Calculated properties

With DFT-PBEsol, we obtain for a (001) film of AuSn4 (about 10 Å thick, with Pd for the outermost Sn) (remark: doubtful) a density of states within about 0.2 eV of the Fermi level of 0.549 states/eV per atom.

Experimentally, GaP (F-43m) has an ionisation energy of 6 eV (approximate). Calculations on hexagonal gallium phosphide(10-10) (6.6 Å film) with DFT (r2SCAN) yield an ionization potential of 5.54 eV.